AgIrO2 (R-3m, rhombohedral)
functional: HSE
theoretical bandgap energy: 1.5 eV

CaMoO3 (Pnma, orthorhombic)
functional: r²SCAN
theoretical bandgap energy: 0.0 eV

Al2WO6 (P-31m)
functional: r²SCAN+U
theoretical bandgap energy: 3.0 eV

Sm3InS6 (Pnnm, orthorhombic)
functional: r²SCAN
remark: 4f levels left out
theoretical bandgap energy: 1.1 eV